crystal; space group; case; method; remark; result
CaCd2Zn2Te5; R3m; -0.75% uniaxial strain along [0001]; RS-DDH; -; theoretical lowest direct band-gap energy E_dir 1.630 eV
Na2Ga2O2SSe; Pm; +2% biaxial strain in the (001) plane, other dimensions held; DFT (r2SCAN); -; static relative permittivity 7.2
rubidium niobium selenide (RbNbSe₃); Cmc2₁; +2% (001) biaxial strain; DFT-PBEsol; without LO-TO splitting; highest Γ-point phonon frequency 314 cm⁻¹
intermetallic IrCd₂; Fm3̄m; -; DFT-PBEsol; without LO-TO splitting; highest Γ-point phonon frequency 149 cm⁻¹